DFT results

Hf$_{4}$VC$_{5}$ in R-3m, no. 166 | PET-OMAD-S (machine-learned potential) | Voigt–Reuss–Hill shear modulus: 176.6 GPa | VRH Young's modulus: 426.7 GPa | elastic constant C$_{11}$: 472.8 GPa | elastic constant C$_{12}$: 124.8 GPa | elastic constant C$_{13}$: 136.8 GPa | elastic constant C$_{33}$: 450.0 GPa